Computed values

## hexagonal Ti4CrAlN2 (titanium chromium aluminum nitride) in P-6m2, (11-20) slab, 4.4 Å film
r2SCAN results
calculated band gap: 0.00 eV

## rhombohedral Ba2Bi2NiTe2O12 in R-3
N12-SX results
calculated band gap: 4.47 eV

## triclinic Li2TlMnBr6 (lithium thallium manganese bromide) in P-1
HSE06 results
calculated band gap: 0.69 eV

## InAlN2 in Pna21, (010) surface, 10.0 Å film
AM05 results
calculated band gap: 1.40 eV
experiment: Al0.5In0.5N (alloy, wurtzite, P63mc): optical gap 2.56 eV (film, sputtered on sapphire, degenerate n-type 10^20-10^21 cm-3, Burstein-Moss shifted)